Computed values

LiTaO3 [No. 2] by DFT (r2SCAN) → mh* (12° from b) 0.99 m_0, mh at 23° to [100] 2.3 m_0, out-of-plane hole effective mass (⊥ ab) 12 m_0
Cr2CoB2 [Cmmm] by DFT (r2SCAN) → mean atoms-in-molecules (AIM) charge on Cr 0.88 e, mean atoms-in-molecules (AIM) charge on Co -0.24 e, mean atoms-in-molecules (AIM) charge on B -0.76 e
Li2NbVS4 [P-6m2] by DFT (r2SCAN) → convex hull distance ΔE_hull 18 meV/atom, cohesive energy (E_coh) 4.68 eV per atom, volumetric mass density 3.84 g cm⁻³
Ca2Au3In6 [P-62m] by DFT (r2SCAN) → unscreened plasma energy of the conduction electrons 3.97 eV, minimum unscreened plasma energy over polarizations 3.26 eV, lowest plasmon energy ħω_pl 10.65 eV, plasmonic figure of merit −ε′/ε″ at 633 nm 0.17, percentage of solar radiation absorbed by an opaque slab 34 %, luminous transmittance of a 10 nm thick film 21 %
LiLuIn2F6 [Fm-3m] by hybrid DFT (HSE06) → calculated E_gap 4.00 eV
Mo4ZnAlC2 [No. 187] by DFT (r2SCAN) → density of states at the Fermi energy 0.43 per eV per atom
CaGa4 [No. 12] by DFT (r2SCAN) → imaginary part of the interband dielectric function at 3 eV 23, imaginary part of the interband dielectric function at 5 eV 5.5
YbSiO3 [No. 221] by DFT (r2SCAN) → mean Bader basin volume V_Bader of Yb 12.5 Å³, mean Bader basin volume V_Bader of Si 2.6 Å³, mean Bader basin volume V_Bader of O 10.6 Å³
Ga4SnSe7 [No. 7], 119Sn Mössbauer spectrum by r2SCAN+rVV10 → Sn Mössbauer isomer shift with respect to CaSnO3 or SnO2 3.47 mm/s, Mössbauer quadrupole splitting of tin 1.14 mm/s, electric field gradient Vzz at Sn -13.3 ×10²¹ V/m², Sn quadrupolar asymmetry parameter ηQ 0.46
YIrAl4Si2 [No. 123] by DFT (r2SCAN) → imaginary part of the interband dielectric function at 3 eV 15, imaginary part of the interband dielectric function at 5 eV 10
BiRh3O6 [No. 65] by DFT (r2SCAN) → real part of the dielectric function at 633 nm 7.1, imaginary part of the dielectric constant at a wavelength of 633 nm 6.0
Ta2Rh3Ir3 [Pmmm] by DFT (r2SCAN) → intensity reflection coefficient at 450 nm 59 %, intensity reflection coefficient at 550 nm 61 %, intensity reflection coefficient at 633 nm 55 %, intensity reflection coefficient at 650 nm 54 %
Cu5Sn [Cmmm] by DFT (r2SCAN) → imaginary part of the interband dielectric function at 3 eV 10, imaginary part of the interband dielectric function at 5 eV 7.3
Sc6Bi2Sb3Te [No. 12] by r2SCAN+rVV10 → product of resistivity and electron mean free path along the least favourable axis 36.1 ×10⁻¹⁶ Ω m²
Ni4GeVO8 [I-4m2] by r2SCAN+U → largest sphere-integrated spin magnetic moment 1.68 Bohr magnetons
KSb(NO3)F3 [No. 61] by DFT (r2SCAN) → formation energy -1.71 eV per atom